First-principles data

According to PBEsol+DMFT at 600 K with a fixed double counting, Sr3TcN3 (P63/m) (double counting: fixed, kelvin: 600) has a magnetic-ion contribution to the states at the poorer edge of the DMFT gap (0 if there is no gap or a wide band sets it) of 0.0 %.